Simulation summary

Task: estimate the HLE16 result for the (11-20) surface of CuBiS2 (R-3m) (6.3 Å film).
Answer: ionisation energy 6.14 eV

Task: estimate the WC result for the Li2MgTiO4(100) surface (I-4m2, No. 119) (4.0 Å film).
Answer: ionisation energy 5.69 eV

Task: estimate the PBEsol result for the BaNiF6(11-20) surface (R-3m, No. 166) (11.0 Å film).
Answer: ionisation energy 8.31 eV

Task: estimate the r2SCAN+SOC result for the Cu2SnS2Se(110) surface (Cmc2_1, No. 36) (5.8 Å film).
Answer: ionisation energy 5.18 eV

Q: What does HSE06@PBE give for a sheet of Sb4SeTe5?
A: The ionisation energy is 5.01 eV.

Task: estimate the PBEsol result for a 2D sheet of Pt3TeS4Se (remark: doubtful).
Answer: ionisation energy 5.44 eV

Task: estimate the PBEsol result for the (101) surface of CuAlSe2 (P42/m) (8.3 Å film).
Answer: ionisation energy 5.74 eV

Q: What does r2SCAN give for the (110) surface of Cu2HfS3 (C2/m) (10.8 Å film)?
A: The ionisation energy is 5.54 eV.

Task: estimate the HSE06 result for the (001) surface of SrLa2SnO6 (P21/c) (6.0 Å film).
Answer: ionisation energy 6.18 eV

Task: estimate the HSE06 result for the AcTlSe2(11-20) surface (R-3m, No. 166) (4.5 Å film).
Answer: ionisation energy 5.08 eV

Task: estimate the HISS result for the CsScMnBr6(11-20) surface (P312, No. 149) (3.4 Å film).
Answer: ionisation energy 7.38 eV

Task: estimate the r2SCAN result for the AlBAs2(11-20) surface (R3m, No. 160) (3.7 Å film).
Answer: ionisation energy 5.63 eV

Task: estimate the r2SCAN+D3(BJ)-ATM result for the Mg2CdZn2S5(100) surface (I-4m2, No. 119) (7.8 Å film).
Answer: ionisation energy 6.32 eV

Task: estimate the TASK result for a (001) film of NaP (about 10 Å thick, with K for the outermost Na).
Answer: ionisation energy 1.07 eV

Task: estimate the PBEsol result for a (0001) film of Mg3Bi2 (about 14 Å thick, with As for the outermost Bi).
Answer: ionisation energy 5.39 eV

Task: estimate the PBEsol result for the HgZn2SSe2(010) surface (Imm2, No. 44) (6.1 Å film).
Answer: ionisation energy 5.38 eV

Task: estimate the HSE06+D3(BJ) result for a 2D sheet of Hf2Sn3S9Se (Cm, No. 8) (2 layers).
Answer: ionisation energy 6.90 eV

Task: estimate the PBEsol result for the FrCuO(100) surface (Cmcm, No. 63) (6.1 Å film).
Answer: ionisation energy 2.01 eV

Q: What does SG4 give for the CdZn2S3(10-10) surface (P31m, No. 157) (5.8 Å film)?
A: The ionisation energy is 5.87 eV.

Task: estimate the PBEsol result for the MgBi2O4(010) surface (C2/m, No. 12) (6.7 Å film).
Answer: ionisation energy 5.41 eV

Q: What does PBEsol give for the CaTi2WO8(110) surface (C2/m, No. 12) (14.1 Å film)?
A: The ionisation energy is 7.53 eV.

Q: What does HSE06 give for the YCuOSe(100) surface (P4/nmm, No. 129) (5.8 Å film)?
A: The ionisation energy is 3.88 eV.

Task: estimate the HSE03 result for a 2D sheet of LiSnBr3.
Answer: ionisation energy 6.89 eV

Task: estimate the PBEsol result for the Al5AsSb4(100) surface (Imm2, No. 44) (4.3 Å film).
Answer: ionisation energy 5.26 eV

Task: estimate the HSE06 result for the Sr5S4Se(100) surface (C2/m, No. 12) (12.3 Å film).
Answer: ionisation energy 3.98 eV

Q: What does HSE06 give for a (100)-oriented film of Ba2CdB2O6 (about 8 Å thick, with Ca for the outermost Ba)?
A: The ionisation energy is 6.34 eV.

Task: estimate the PBEsol result for the InGaAsSb(010) surface (Cm, No. 8) (8.6 Å film).
Answer: ionisation energy 4.78 eV

Q: What does HSE06 give for the (11-20) surface of ZnWN2 (P63/mmc) (7.2 Å film)?
A: The ionisation energy is 4.15 eV.

Task: estimate the HISS result for the (11-20) surface of MgO (P63mc) (4.9 Å film).
Answer: ionisation energy 6.90 eV
When MgO (Fm-3m) is measured, the ionisation energy is 6.7 eV (MIES).

Task: estimate the PBEsol result for the Cd5S3Te2(11-20) surface (R3m, No. 160) (8.6 Å film).
Answer: ionisation energy 5.56 eV

Q: What does LDA give for the K2SnBr4(100) surface (C2/m, No. 12) (12.4 Å film)?
A: The ionisation energy is 6.63 eV.

Task: estimate the r2SCAN result for a sheet of WSSe (Pmma) (1 layer).
Answer: ionisation energy 5.57 eV